TlPb2AcBr8 [P2/m]
functional: r2SCAN+rVV10
mean Bader basin volume (Tl): 32.0 Å³
mean Bader basin volume (Pb): 26.0 Å³
mean Bader basin volume (Ac): 25.8 Å³
mean Bader basin volume (Br): 42.2 Å³

VMn3Ni12 [P4/mmm]
functional: r²SCAN
mean Bader basin volume (V): 9.0 Å³
mean Bader basin volume (Mn): 10.1 Å³
mean Bader basin volume (Ni): 11.5 Å³

K3GdNb2O8 [P-3m1]
functional: r²SCAN
mean Bader basin volume (K): 20.0 Å³
mean Bader basin volume (Gd): 14.6 Å³
mean Bader basin volume (Nb): 11.7 Å³
mean Bader basin volume (O): 18.9 Å³

Sr4As [Pm-3m]
functional: r2SCAN+rVV10
mean Bader basin volume (Sr): 45.7 Å³
mean Bader basin volume (As): 52.1 Å³

Ag2Al3 [P-1]
functional: r²SCAN
mean Bader basin volume (Ag): 20.1 Å³
mean Bader basin volume (Al): 14.0 Å³

Pt13B2 [P-1]
functional: r²SCAN
mean Bader basin volume (Pt): 16.8 Å³
mean Bader basin volume (B): 5.1 Å³

Rb5Hg3F12 [P-62m]
functional: r²SCAN
mean Bader basin volume (Rb): 25.0 Å³
mean Bader basin volume (Hg): 18.7 Å³
mean Bader basin volume (F): 16.2 Å³

Sr3In2Sn9 [Immm]
functional: r²SCAN
mean Bader basin volume (Sr): 22.2 Å³
mean Bader basin volume (In): 27.8 Å³
mean Bader basin volume (Sn): 33.6 Å³

CrPdAs [P-62m]
functional: r²SCAN
mean Bader basin volume (Cr): 11.1 Å³
mean Bader basin volume (Pd): 17.6 Å³
mean Bader basin volume (As): 18.0 Å³

Ce3Rh2Si2 [Pbcm]
functional: r²SCAN
mean Bader basin volume (Ce): 21.4 Å³
mean Bader basin volume (Rh): 20.9 Å³
mean Bader basin volume (Si): 21.2 Å³

La2Ir4ZnP3 [P-4m2]
functional: r²SCAN
mean Bader basin volume (La): 19.0 Å³
mean Bader basin volume (Ir): 19.5 Å³
mean Bader basin volume (Zn): 11.5 Å³
mean Bader basin volume (P): 14.8 Å³

ScRuPtAl [F-43m]
functional: r²SCAN
mean Bader basin volume (Sc): 9.0 Å³
mean Bader basin volume (Ru): 20.6 Å³
mean Bader basin volume (Pt): 24.3 Å³
mean Bader basin volume (Al): 6.4 Å³